Calculated properties

- CsRbSnF6 in P3m1: PBEsol length of lattice vector a 6.180 Å, lattice parameter c 4.909 Å, crystallographic density Dx 4.613 g/cm3, mean NN distance 2.220 Å
- La4CoCd in F-43m: PBE length of lattice vector a 14.12 Å
- WNbAlN3 in P-6: PBE length of lattice vector a 5.063 Å, lattice parameter c 2.936 Å, crystallographic density Dx 8.809 g/cm3, mean NN distance 1.952 Å
- Al₂AsSb in R3m, rhombohedral, +1% biaxial strain in the (11-20) plane: PBE length of lattice vector a 4.253 Å, lattice parameter c 20.95 Å, crystallographic density Dx 3.835 g/cm3, mean NN distance 2.553 Å, d_min(Sb–first shell) 2.640 Å, longest Sb–neighbour distance in the first coordination sphere 2.704 Å